First-principles data

compound  symmetry  theory  maximum atomic magnetic moment μ_max [μ_B]  μ_0M_s [T]  spin polarization ratio at the Fermi energy (absolute value) [%]  lowest energy among non-FM spin configurations, referenced to FM [meV per magnetic atom]
La2FeReN5  P4/mmm, tetragonal  r²SCAN  2.10  0.22  54  118